LDA run on P21/c-phase HfO2 with 6.25% of cation sites Gd, 3.12% of cation sites Si and 1.56% of O sites vacant to compensate charge, stress-free, one quasi-random Hf29Gd2SiO63 cell (remark: not checked against measurements) finished: ε∞ (mean) = 4.87
GGA-PBEsol run on t-ZrO2:Ga (P42/nmc) with 6.25% Ga on the cation sublattice and 1.56% charge-compensating V_O on the O sublattice, clamped to the polar phase's (001) plane at +1% biaxial strain, in its own lowest orientation, one quasi-random Zr30Ga2O63 cell (remark: not checked against measurements; the tetragonal cell is distorted, and is tetragonal only on average) finished: ε∞ (mean) = 5.17
LDA run on Pca2_1 ZrO2:(Y,Ce) with 6.25% Y and 3.12% Ce on the cation sublattice and 1.56% charge-compensating V_O on the O sublattice, stress-free, one quasi-random Zr29Y2CeO63 cell (remark: not checked against measurements) finished: ε∞ (mean) = 5.48
r2SCAN+rVV10 run on P42/nmc ZrO2 containing 6.25 cation% Mo and compensating cation vacancies on 3.12% of the cation sites, stress-free, one quasi-random Zr29Mo2O64 cell (remark: not checked against measurements; the tetragonal cell is distorted, and is tetragonal only on average) finished: ε∞ (mean) = 5.15